Simulation summary

Calculations on the gas-phase ion-pair formation e⁻ + In(SiMe3)Cl2 → InCl2⁻ + SiMe3⁺ + e⁻ with B2GP-PLYP-D3(BJ)//ωB97X-D3(BJ) (remark: not checked against measurements) yield an E_th (thermochemical, 0 K) of 5.71 eV.